Simulation summary

RPBE + a Boltzmann size-effect model predicts that NiAs-type nickel bismuthide in P63/mmc (averaged over orientations, single crystal with fully diffuse surfaces) (remark: not checked against measurements; its bulk resistivity comes from a calculation that missed its lab check) has a resistivity of a 5 nm wide square wire at 295 K of 30.4 μΩ·cm, a resistivity of a 10 nm wide square wire at 295 K of 20.8 μΩ·cm, a resistivity of a 20 nm wide square wire at 295 K of 15.9 μΩ·cm and a resistivity of a 50 nm wide square wire at 295 K of 13.1 μΩ·cm.
r2SCAN + a Boltzmann size-effect model gives rhodium monotelluride in P63/mmc ((10-10) top surface, current in that plane and perpendicular to [-12-10], single crystal with fully diffuse surfaces) (remark: not checked against measurements; its bulk resistivity comes from a calculation that missed its lab check) a resistivity of a 5 nm wide square wire at 295 K of 37.4 μΩ·cm, a resistivity of a 10 nm wide square wire at 295 K of 28.5 μΩ·cm and a resistivity of a 20 nm wide square wire at 295 K of 24.1 μΩ·cm.